Computed values

the reaction Rh(CH2CHCHCH2)(Cp)* → Rh(CH2CHCHCH)(Cp)* + H* on Rh(111) precovered with 10.2 O per nm², 1.57 nm² cell by r²SCAN+rVV10//rev-vdW-DF2 (remark: the same calculation in rev-vdW-DF2 missed its lab check on clean surfaces' barriers; any barrier to entering the layer is left out; the slab's lower magnetic state isn't used) → TS energy vs. gas-phase reactant -0.49 eV
amorphous oxide with a metal composition of In:Ga:Zn = 1:4:1, O atom (bonded to 1 In and 2 Ga; 3.22 Å from the defect) at an O vacancy (charge 0; the missing O was bonded to 3 In and 1 Ga; nearest metals Ga at 1.6 Å, In at 1.8 Å, In at 2.6 Å, In at 2.7 Å and Ga at 3.2 Å) by LAK on r²SCAN geometries (remark: such values missed their lab check; a learned potential made the glass) → NQCC C_Q for ¹⁷O 3.54 MHz
a-InGaZnO4 cooled at a rate of 3 × 10¹² K/s, O atom (bonded to 2 In and 1 Ga; 3.47 Å from the defect) at interstitial H (charge +1; as a hydroxyl; nearest metals Ga at 2.4 Å, Zn at 2.5 Å, In at 2.9 Å, Zn at 3.0 Å and Ga at 3.3 Å) by r2SCAN (remark: such values missed their lab check; a learned potential made the glass) → NQCC C_Q for ¹⁷O 3.91 MHz, EFG asymmetry parameter η 0.49
one adsorbed Fe atom on an Mg(0001) substrate by transition-state theory on PBEsol with r²SCAN+rVV10's prefactor (remark: the same calculation in r2SCAN+rVV10 missed its lab check on barriers; only a scale, as the barrier is under 3 kT) → jump rate per path along the easiest diffusion direction at 25 °C 1.4e+11 s⁻¹, jump rate per path along the easiest diffusion direction at 100 °C 2.3e+11 s⁻¹, jump rate per path along the easiest diffusion direction at 250 °C 4e+11 s⁻¹, jump rate per path along the easiest diffusion direction at 400 °C 5.4e+11 s⁻¹
an intermediate of the gas-phase ligand exchange Rh(Me-amd)(CO)2 + SiH3N(CH3)2 → Rh(N(CH3)2)(CO)2 + SiH3N(C(CH3)(NCH3))(CH3), singlet, with both the old and the new bonds; Me-amd: N,N'-dimethylacetamidinate by PBE0-D3(BJ)//ωB97X-D3(BJ) (remark: not checked against measurements) → ΔH(298 K) relative to separated reactants -11.3 kJ/mol
bilayer of GaSe-type Ga2SSe (S-Ga-Ga-Se from the bottom) on GaS in AbbA CaaC stacking, site letters run upward, cations lowercase and anions uppercase, layers constrained to equal in-plane lattice constants by rev-vdW-DF2 (remark: not checked against measurements) → potential step ΔV (upper minus lower vacuum) 263.7 mV, interlayer shear mode frequency in the rigid-layer approximation 15.6 1/cm, interlayer breathing mode of rigid layers 28.6 1/cm
the gas-phase protolysis Ir(acac)(cod) + HN(CH3)2 → Ir(N(CH3)2)(cod) + Hacac, Hacac: acetylacetone (enol), acac: acetylacetonate, cod: 1,5-cyclooctadiene by PBE0-D3(BJ)//ωB97X-D3(BJ) (remark: the same calculation in ωB97M-V missed its lab check on transition metals' reaction enthalpies) → enthalpy change of the reaction at 298 K 152.6 kJ/mol
amorphous oxide with a metal composition of In:Ga:Zn = 5:1:3, Ga atom (neighbours O at 1.81, 1.87, 1.87, 2.01 and 2.20 Å; nearest metal Zn at 2.82 Å), defect-free, melt-quenched sample 6 by r²SCAN ΔSCF (remark: not checked against measurements; a learned potential made the glass) → Ga 2p BE shift vs. mean Ga BE of the defect-free film -0.11 eV
amorphous oxide with a metal composition of In:Ga:Zn = 1:1:2, O atom (bonded to 2 Ga and 1 Zn; 1.69 Å from the defect) at an O vacancy (charge 0; the missing O was bonded to 2 Ga and 1 Zn; nearest metals Zn at 1.5 Å, Ga at 1.8 Å, Ga at 2.1 Å, Zn at 3.1 Å and Zn at 3.3 Å) by r2SCAN (remark: such values missed their lab check; a learned potential made the glass; includes a lasting rearrangement of the glass) → NQCC C_Q for ¹⁷O 4.83 MHz, EFG asymmetry parameter η 0.36
amorphous InZnO_x (In/Zn = 1/5), Zn atom (bonded to 5 O; 3.72 Å from the defect) at interstitial H (charge -1; as H on metal; nearest metals Zn at 1.6 Å, Zn at 1.8 Å, Zn at 2.2 Å, Zn at 3.3 Å and Zn at 3.3 Å) by HSE06 on r²SCAN geometries (remark: such values missed their lab check; a learned potential made the glass; usually not the lowest form at this charge; includes a lasting rearrangement of the glass) → zinc-67 quadrupolar coupling C_Q 10.1 MHz
hydrolytic Si–N scission by the acid H3O⁺(aq) in a Si(NH2)3-NH2 cluster representing silicon nitride, with 1 more explicit water and 1 M etchant, adduct-forming associative path by B3LYP-D4/C-PCM (remark: this method missed its lab check; with so few waters the barrier may be far off; ωB97M-V's Si-N barriers are far below those from measured etch rates) → increase in Gibbs energy at 25 °C across the pair of points setting the barrier in ωB97M-V 24.2 kJ/mol
an isolated pair of neutral Lu atoms, lowest electronic state found, spin-unrestricted by scalar-relativistic r²SCAN → S² expectation value at an internuclear distance of 0.9 Å 0.00, S² expectation value at an internuclear distance of 1 Å 0.00, S² expectation value at an internuclear distance of 1.1 Å 0.00, S² expectation value at an internuclear distance of 1.2 Å 2.01, S² expectation value at an internuclear distance of 1.3 Å 6.01, S² expectation value at an internuclear distance of 1.4 Å 6.01